LuPt$_{2}$Si [Pnma], (110) slab by DFT-PBEsol => surface energy 1.68 J/m²
TiV2Mo [Immm], (012) surface by r2SCAN+rVV10 => surface energy 2.70 J/m²
Li$_{2}$BaMg(PO$_{4}$)$_{2}$ [P-3], (01-11) slab by DFT-r2SCAN => surface energy 0.79 J/m²
Ti$_{6}$ON$_{2}$ [Pnnm], (101) slab by r2SCAN+rVV10 => surface energy 2.74 J/m²
Ta$_{2}$Mn$_{3}$Ru [P6$_{3}$/mmc], (0001) slab by DFT-r2SCAN => surface energy 2.83 J/m²
hcp Hf, (11-23) slab by r2SCAN+rVV10 => surface energy 2.43 J/m²
Si$_{2}$BSb [I-42d], (101) slab by DFT-r2SCAN => surface energy 1.15 J/m²
L21 Au$_{2}$ZrIn, (110) slab by DFT-r2SCAN => surface energy 1.14 J/m²
CuPt-ordered In$_{0.5}$Ga$_{0.5}$P [R3m], (11-20) slab by r2SCAN+rVV10 => surface energy 0.85 J/m²
Li4PdSn [P3m1], (10-10) surface by DFT-r2SCAN => surface energy 0.57 J/m²
ZrIrAs [Pnma], (210) surface by DFT-r2SCAN => surface energy 1.20 J/m²
In [I4/mmm], (001) slab by DFT-r2SCAN => surface energy 0.35 J/m²; vs measured: In (I4/mmm): mean surface energy = 0.674 J/m² (high temperature, near melting point)
Hf$_{3}$Ni$_{4}$Ge$_{4}$ [Immm], (015) slab, spin polarization neglected by DFT-r2SCAN => surface energy 1.85 J/m²
SrBiO3 [P21/c], (10-1) surface by r2SCAN+rVV10 => surface energy 0.90 J/m²
CuGe$_{2}$As$_{3}$ [Cc], (100) slab by DFT-r2SCAN => surface energy 0.74 J/m²
Pd4AlSi [Pmc21], (130) surface by DFT-r2SCAN => surface energy 1.67 J/m²
Cu$_{4}$AgZn$_{5}$ [P4/mmm], (105) slab by DFT-r2SCAN => surface energy 1.27 J/m²
Ba$_{6}$Ga$_{5}$N [R-3c], (10-14) slab by DFT-r2SCAN => surface energy 0.52 J/m²
TeSO$_{4}$ [Cc], (021) slab by DFT-r2SCAN => surface energy 0.48 J/m²
Sc$_{3}$ReO [C2/m], (10-2) slab by DFT-r2SCAN => surface energy 1.49 J/m²
RbGd2AgS4 [Cmcm], (110) surface by r2SCAN+rVV10 => surface energy 0.69 J/m²
Zn$_{16}$VW$_{7}$O$_{32}$ [C2], (110) slab by DFT-r2SCAN => surface energy 0.44 J/m²
Nb3B4 [Immm], (112) surface by DFT-r2SCAN => surface energy 2.78 J/m²
Cu$_{2}$AlSe$_{3}$ [Cc], (100) slab by DFT-r2SCAN => surface energy 0.50 J/m²